Simulation summary

pristine GaP(110), reaction Te(C2H5)2(g) → TeC2H5* + C2H5* (dissociative adsorption; TeC2H5 goes to the Ga atom and C2H5 to the P atom) at two bonded surface atoms (bare Ga and bare P), 1.25 nm² cell | transition-state theory on HSE06-D3(BJ)//r2SCAN+rVV10 (remark: r2SCAN+rVV10 missed its lab check on barriers) | log10 of the rate constant (s⁻¹) for reaction from the adsorbed state at 400 °C -1.2 | log10 of the rate constant (s⁻¹) for reaction from the adsorbed state at 550 °C 1.6 | log10 of the rate constant (s⁻¹) for reaction from the adsorbed state at 700 °C 3.5